r2SCAN+rVV10 run on pyridine adsorbed on fluorinated monoclinic HfO2(001), with 7.6 bridging F per nm², molecular adsorption, coverage 0.95 nm⁻² (remark: one of several forms of this termination; the surface is metastable, as it has a lower form) finished: shortest N-Hf bond length between adsorbate and surface = 2.36 Å
rev-vdW-DF2 run on CH3NH adsorbed on HfN(100) exposing both Hf and N atoms (remark: the program warned about an electronic state) finished: minimum adsorbate–surface N–Hf distance = 2.37 Å, longest C-H bond length in the adsorbate = 1.11 Å, adsorbate C–N bond length = 1.47 Å, adsorbate N–H bond length = 1.03 Å